{"compound": "CsRbBr2", "space_group": "P4/mmm", "method": "DFT (PBEsol)", "E_form [eV/atom]": -1.9}
{"compound": "HgZnTe2", "space_group": "P3m1", "method": "DFT-LDA", "E_form [eV/atom]": -0.3}
{"compound": "In2Ga3AlN6", "space_group": "Cm", "method": "DFT-LDA", "remark": "doubtful: it includes the strain energy of another functional's geometry", "E_form [eV/atom]": -0.7}
{"compound": "Sr7CaHf8O24", "space_group": "Pm-3m", "method": "MACE-MPA-0 (machine-learned potential)", "E_form [eV/atom]": -3.5}